Calculated properties

4H-SiC (space group P63mc), interstitial Au, in its lowest form at each charge | HSE06 (remark: not checked against measurements) | lowest principal value of the elastic dipole (positive if it expands the crystal) (charge -1, Fermi level at the valence band top): 24.6 eV | middle principal value of the elastic dipole (positive if it expands the crystal) (charge -1, Fermi level at the valence band top): 25.6 eV | highest principal value of the elastic dipole (positive if it expands the crystal) (charge -1, Fermi level at the valence band top): 40.4 eV
wurtzite AlN (space group P6₃mc, No. 186), hafnium at the aluminum position (Hf_Al), in its lowest form at each charge | DD-r²SCAN (remark: the spin is unsure; not checked against measurements) | lowest principal value of the elastic dipole (positive if it expands the crystal) (charge -1, Fermi level at the valence band top): 4.6 eV | middle principal value of the elastic dipole (positive if it expands the crystal) (charge -1, Fermi level at the valence band top): 21.8 eV | highest principal value of the elastic dipole (positive if it expands the crystal) (charge -1, Fermi level at the valence band top): 21.9 eV